DFT results

amorphous Ga-Zn oxide (Ga:Zn = 1:1), Ga atom (bonded to 4 O; 3.48 Å from the defect) at interstitial H (charge +1; as a hydroxyl; nearest metals Zn at 2.3 Å, Zn at 2.4 Å, Zn at 2.5 Å, Zn at 2.8 Å and Zn at 3.2 Å)
functional: HSE06 on r²SCAN geometries
remark: such values missed their lab check; a learned potential made the glass
C_Q(⁷¹Ga): -7.5 MHz